First-principles data

We ran PBEsol (partly with r²SCAN force constants) + T-matrix and Boltzmann transport on C substituting for O in monoclinic HfO₂ in P2₁/c (threefold O site, charge +4, C relaxed off the site, like an interstitial beside a vacancy, no free-carrier scattering, 1e20 defects/cm³, averaged over directions) (remark: the same calculation in r2SCAN missed its lab check on dopants that give free carriers; the defect's scattering is probably a little low; the host's anharmonic force constants fit less well than usual) and found that its lattice thermal conductivity κ_L at room temperature including only the force-constant perturbation of the defect is 8.83 W/m-K.
When a surface Si atom (bonded to 2 Si and 4 Ti, and to C of the adsorbate; level with the adsorbate-free surface's top heavy atom) beside intact adsorbed acetic acid on clean C54 TiSi₂(001) surface (coverage 0.64 per nm²) is calculated with r²SCAN+rVV10 (remark: the thin slab distorts; the surface is metastable, as it has a lower form), the minimum Si–Si bond length is 2.51 Å, the Si-Si bond length (max) is 2.53 Å, the smallest bonded Si–Ti distance is 2.62 Å, the maximum bond distance r_max(Si–Ti) is 2.92 Å and the length of the Si-C bond to the adsorbed species is 1.98 Å.
When the decomposition of adsorbed Al(Me-amd)Cl₂ into adsorbed Al(Me-amd)Cl and one chlorine adatom on the Al/Rh-terminated (110) surface of RhAl (Me-amd: N,N'-dimethylacetamidinate) is calculated with rev-vdW-DF2 (remark: this method missed its lab check), the energy barrier for the surface reaction from the adsorbed initial state is 0.07 eV and the transition-state energy referenced to the vapor-phase reactant is -1.75 eV.
We ran rev-vdW-DF2 on Al(CH3CH(CH2)CH3)2(CH2CHCH2) adsorbed on Al/Ir-terminated IrAl(110) (remark: this method missed its lab check; a pose with a barely broken bond is lower; some starts fell apart, so it may be short-lived) and found that its surface binding energy of the adsorbate, E_b (negative if bound) is -2.84 eV and its formation energy (reference species: Al(s), CH₄(g), H₂(g)) is 5.64 eV.
We ran RPBE + Boltzmann transport with electron-phonon scattering on Li₂CuSn in F4̄3m (remark: the same calculation in r2SCAN missed its lab check on Hall coefficients for a constant mean free path) and found that its initial slope dρ_H/dB of the ordinary Hall resistivity at 295 K (negative if electron-like) is 2.24 ×10⁻¹⁰ m³/C and its phonon-limited μ_H(295 K) is 26 cm²/(V s).
We ran LAK on r²SCAN geometries on heavily Si-doped ZnO (P6₃mc) at a doping level of 5.9×10²⁰ cm⁻³ (1.39% of Zn replaced) (periodic array of neutral dopants, at the undoped r2SCAN lattice, no spin-orbit coupling) (remark: the same calculation in HSE06 missed its lab check) and found that its m*_opt ∥ c (undoped host, rigid bands, same n) is 0.458 m_e and its optical mass tensor component normal to c for undoped host bands rigidly filled to the same electron density is 0.475 m_e.
When Zr substituting for Si in 4H-SiC in P6₃mc (4H polytype, quasi-cubic (k) Si site, neutral) is calculated with GGA-PBEsol (remark: from a small supercell, whose images affect the defect strongly), the Zr-C bond length (3 nearest C atoms) is 2.09 Å, the radial force constant k_r between Zr and each of its 3 nearest C neighbours is 14.0 eV/Å², the 4th shortest Zr–C interatomic distance is 2.13 Å and the k_stretch(Zr–C) for the 4th nearest C is 12.1 eV/Å².
When a surface Mo atom (bonded to 10 Mo, and to F and W of the adsorbate; level with the adsorbate-free surface's top heavy atom; one of 2 alike) beside the adsorbed product of the step WF6 → WF5* + F* on Mo(110) (clean surface) (coverage 0.89 per nm²) is calculated with r²SCAN+rVV10 (remark: the product may have lower forms), the minimum Mo–Mo bond length is 2.66 Å, the Mo-Mo bond length (max) is 3.33 Å, the length of the Mo-F bond to the adsorbed species is 2.20 Å and the length of the Mo-W bond to the adsorbed species is 2.64 Å.
When Ru at an interstitial site in zinc-blende GaAs in F4̄3m is calculated with DD-RSH-CAM (remark: a lower state may be missing; a charge may not be stable; this method missed its lab check), the max. stable charge state q is 2 e.
When an extra K atom in amorphous La2Si2O7 (Fermi level at mid-gap) is calculated with HSE06 on r²SCAN geometries (remark: not checked against measurements; a learned potential made the glass), the energetically favoured charge state is 1 e.
When the gas-phase reaction Rh(EtCp)(cod) → Rh(cod) + EtCp (cod: 1,5-cyclooctadiene) is calculated with a collision-limit estimate on r²SCAN-D4//PBE0-D3(BJ) (remark: not checked against measurements), the upper limit of log10 k∞ (k∞ in s⁻¹) at 200 °C is -20.3, the upper limit of log10 k∞ (k∞ in s⁻¹) at 300 °C is -13.0 and the upper limit of log10 k∞ (k∞ in s⁻¹) at 400 °C is -7.9.
When monoclinic P21/c HfO₂ with 12.5% cation-site Dy doping and 3.12% of O sites vacant for charge compensation (stress-free, one quasi-random Hf28Dy4O62 cell) is calculated with GGA-PBEsol (remark: not checked against measurements), the pseudocubic lattice parameter, shortest axis is 5.147 Å, the b_pc (a_pc ≤ b_pc ≤ c_pc) is 5.198 Å and the maximum pseudocubic lattice parameter is 5.302 Å.